H-terminated Si(001)-(2×1) under +1.5% biaxial strain, reaction Si3H8(g) + H* → SiH3* + Si2H6(g) (exchange with a surface group; the molecule's Si atom gives one of its own H atoms to the leaving group, and takes the surface's) at a surface Si atom, periodic surface cell, 2.44 nm² by r2SCAN+rVV10 → product-state bond length of the newly formed Si–Si bond 2.34 angstrom, d_Si-H (new bond, final state) 1.49 angstrom